First-principles data

With rev-vdW-DF2//r2SCAN+rVV10, we obtain for the reaction [C11H19O2]* + HfCp(NMe2)3 → NMe2* + [C11H19O2]Hf(C5H5)(NMe2)2* (HfCp(NMe2)3 = (cyclopentadienyl)tris(dimethylamido)hafnium) at a full inhibitor layer of 2,2,6,6-tetramethyl-3,5-heptanedione (enol) (bound by Hthd + OH* → C11H19O2* + H2O; 1.7 per nm²), less one molecule per cell, on a-HfO2 (6.7 OH/nm²) (1.19 nm² surface unit cell) (remark: not checked against measurements; from a constrained structure, not a true saddle; one patch of a glass that a learned potential made) a transition-state energy (relative to the separated reactants) of 1.72 eV and an activation barrier (from the adsorbed state) of 2.63 eV.
With optB88-vdW//r2SCAN+rVV10, we obtain for the reaction Ru(dmbd)(CO)3 → Ru(dmbd)(CO)3* (between the inhibitors; Ru(dmbd)(CO)3 = tricarbonyl(2,3-dimethylbutadiene)ruthenium) at a full inhibitor layer of acetylacetone (enol) (bound by Hacac → C5H7O2* + ½ H2; 2.5 per nm²), less one molecule per cell, on clean Ru(0001) (1.57 nm² surface unit cell) (remark: not checked against measurements; the top may be a constrained point on the way into the layer) a transition-state energy (relative to the separated reactants) of -0.39 eV and an activation barrier (from the adsorbed state) of 0.51 eV.
With optB88-vdW//r2SCAN+rVV10, we obtain for the reaction O-[C3H9Si]* + Ta(NtBu)(NMe2)3 → O-Ta(NtBu)(NMe2)2* + [C3H9Si]NMe2 (Ta(NtBu)(NMe2)3 = (tert-butylimido)tris(dimethylamido)tantalum) at a full inhibitor layer of (dimethylamino)trimethylsilane (bound by SiMe3(NMe2) + H* → SiC3H9* + C2H7N; 0.7 per nm²) on SiOCH model surface of methylated a-SiO2 (2.8 Si-CH3/nm², 1.4 OH/nm²) (1.45 nm² surface unit cell) (remark: not checked against measurements; from a constrained structure, not a true saddle; one patch of a glass that a learned potential made; the slab may have a lower form) a transition-state energy (relative to the separated reactants) of 0.68 eV and an activation barrier (from the adsorbed state) of 1.96 eV.
With rev-vdW-DF2//r2SCAN+rVV10, we obtain for the reaction B(CH3)3(g) → B(CH3)2* + CH3* (dissociative adsorption) at two neighbouring atoms of a step's edge (bare Si and bare Si) on otherwise H-covered 4H-SiC(000-1) with bilayer steps (2.62 nm² cell) (remark: r2SCAN+rVV10 missed its lab check on barriers; a spin crossing wasn't calculated; a structure isn't fully relaxed; its electronic state is in doubt) a transition-state energy (relative to the separated reactants) of -0.91 eV.
With rev-vdW-DF2//r2SCAN+rVV10, we obtain for the reaction O-H* + MoCl5 → O-MoCl4* + HCl at a full inhibitor layer of dichlorodimethylsilane (bound by SiMe2Cl2 + H* → SiC2H6Cl* + HCl; 3.6 per nm²), less one molecule per cell, on amorphous Al2O3 with 7.2 OH per nm² (1.11 nm² cell) (remark: not checked against measurements; one patch of a glass that a learned potential made; the slab has a lower form) a transition-state energy (relative to the separated reactants) of 0.73 eV, an activation barrier (from the adsorbed state) of 1.29 eV, a shift of the transition-state energy by the inhibitor (inhibited less uninhibited surface, each at its best site) of 1.74 eV, a reaction energy (from the separated reactants to the adsorbed products) of 0.21 eV and a reaction energy (from the separated reactants to the separated products) of -0.18 eV.
Calculations on the reaction [C2H5O]* + MoCl5 → Cl* + [C2H5O]MoCl4 at a full inhibitor layer of ethanol (bound by EtOH → C2H5O* + ½ H2; 6.7 per nm²) on clean W(110) (1.48 nm² surface unit cell) with r2SCAN+rVV10 (remark: not checked against measurements; a lower path may exist; from a constrained structure, not a true saddle) yield a transition-state energy (relative to the separated reactants) of -0.90 eV.
With ωB97M-V//r2SCAN+rVV10, we obtain for the reaction Ru(tmm)(CO)3 → Ru(tmm)(CO)2* + CO (Ru(tmm)(CO)3 = tricarbonyl(trimethylenemethane)ruthenium) at a full inhibitor layer of dichlorodimethylsilane (bound by SiMe2Cl2 + H* → SiC2H6Cl* + HCl; 2.6 per nm²), less one molecule per cell, on amorphous Si3N4 with 4.3 NH2 and 4.3 NH per nm² (1.16 nm² cell) (remark: not checked against measurements; an unconfirmed saddle; its edge-sharing tetrahedra may be unusually reactive; one patch of a glass that a learned potential made; the slab has a lower form) a transition-state energy (relative to the separated reactants) of 1.08 eV, an activation barrier (from the adsorbed state) of 1.73 eV and a shift of the transition-state energy by the inhibitor (inhibited less uninhibited surface, each at its best site) of 0.23 eV.
Calculations on the reaction Hf(NMe2)4 → C8H23HfN4* + H* (by C-H scission; Hf(NMe2)4 = tetrakis(dimethylamido)hafnium) at a full inhibitor layer of benzotriazole (bound by benzotriazole → C6H4N3* + ½ H2; 4.7 per nm²), less one molecule per cell, on clean Cu(111) (1.48 nm² surface unit cell) with rev-vdW-DF2//r2SCAN+rVV10 (remark: not checked against measurements; the inhibitors move aside, over an unknown barrier) yield a transition-state energy (relative to the separated reactants) of 1.04 eV, an activation barrier (from the adsorbed state) of 1.57 eV and a reaction energy (from the separated reactants to the adsorbed products) of -0.14 eV.
With r2SCAN+rVV10, we obtain for the reaction Mo(cht)(CO)3 → Mo(cht)(CO)2* + CO* (Mo(cht)(CO)3 = tricarbonyl(cycloheptatriene)molybdenum) at a full inhibitor layer of butanethiol (bound by BuSH → C4H9S* + ½ H2; 5.9 per nm²) on bare Mo(110) (1.54 nm² cell) (remark: not checked against measurements; the inhibitors move aside, over an unknown barrier; the top may be a constrained point on the way into the layer) a transition-state energy (relative to the separated reactants) of 5.52 eV and a shift of the transition-state energy by the inhibitor (inhibited less uninhibited surface, each at its best site) of 11.12 eV.
With HSE06-D3(BJ)//r2SCAN+rVV10, we obtain for the reaction [C4H9O]* + Ru(tmm)(CO)3 → [C4H9O]Ru(tmm)(CO)2* + CO (Ru(tmm)(CO)3 = tricarbonyl(trimethylenemethane)ruthenium) at a full inhibitor layer of butanal (bound by butanal + H* → C4H9O*; 3.0 per nm²), less one molecule per cell, on hydroxylated monoclinic ZrO2(-111) with 4.5 bridging OH nm⁻² (1.33 nm² surface unit cell) (remark: not checked against measurements; an unconfirmed saddle) a transition-state energy (relative to the separated reactants) of 1.04 eV and an activation barrier (from the adsorbed state) of 2.08 eV.
Calculations on the reaction Si-O + H2 → Si-H + H-O of one molecule with one Si-O bond in organosilica glass (SiCOH) with Si:CH3 = 3:1 (model composition Si30C10O55H30) (min. found across such bonds) with rev-vdW-DF2 on r2SCAN+rVV10 geometries (remark: barely checked against measurements; the glass is a bond-switching model; probably about 0.2 eV too low, to judge by coupled cluster on molecules) yield a transition-state energy (relative to the free gas and the empty glass) of 2.08 eV.
With r2SCAN on r2SCAN+rVV10 geometries, we obtain for the reaction Ga-O + H2 → Ga-H + H-O of one molecule with one Ga-O bond in amorphous InGaZnO4 (mean over 3 typical bonds) (remark: barely checked against measurements; a learned potential made the glass; probably about 0.2 eV too low, to judge by coupled cluster on molecules; the search is unsure in glasses with a metal; reducing the cations instead may be far more favourable; at some sites the attacked bond doesn't fully break) a transition-state energy (relative to the free gas and the empty glass) of 2.23 eV.